Simulation summary

Formula & Symmetry & Theory & Result \\
\hline
Sc2YSe3 & P-3m1, no. 164 & DFT-PBEsol & magnetic moment per atom 0.00 μB per atom \\
Hf3Na2S6 & C2/m, no. 12 & DFT (r2SCAN) & theoretical electronic band gap 0.00 eV \\